DFT results

* near-interface V_O, monoclinic HfO<sub>2</sub>(001) on amorphous SiO<sub>2</sub>, 2.2 Å into the amorphous SiO2 from interface 1, total charge 0, reaction: among the atoms of Si-Si + a free H atom, a step that breaks Si-Si and Si-O and forms Si-H: HISS (remark: one path at one site in one model; a more direct path may be much lower; not checked against measurements) forward barrier 0.09 eV, reverse barrier 1.35 eV
* an N dangling bond (backed by three Ga) near the interface of Si3N4 on the polar faces of Al0.25Ga0.75N, 0.9 Å into the Al0.25Ga0.75N from interface 2, the N face, (000-1), of Al0.25Ga0.75N against Si3N4, total charge 0, reaction: N• + H2 → N-H + H: HISS (remark: one path at one site in one model; the released atom ends up bonded, not free; the start is hardly a minimum; not checked against measurements) forward barrier 0.10 eV, reaction energy (final less initial state) -1.09 eV
* Si dangling bond (backed by two Si and one O) near the interface of SiO2 on Si(001) (model 3), 0.7 Å into the Si from interface 2, total charge +1, reaction: Si-H + H on an anion → bare Si + H2: r2SCAN (remark: one path at one site in one model; the H2 is bound to the site; the same calculation in HSE06 missed its lab check) forward barrier 0.15 eV, reverse barrier 0.06 eV, reaction energy (final less initial state) 0.09 eV
* O vacancy near the amorphous Al<sub>2</sub>O<sub>3</sub>/amorphous InGa<sub>3</sub>Zn<sub>2</sub>O<sub>8</sub> interface, 6.7 Å into the amorphous InGa3Zn2O8 from interface 2, total charge 0, reaction: the O vacancy + H2 → 2 H on its cations: HISS (remark: one path at one site in one model; not checked against measurements) forward barrier 1.30 eV, reverse barrier 0.95 eV, reaction energy (final less initial state) 0.35 eV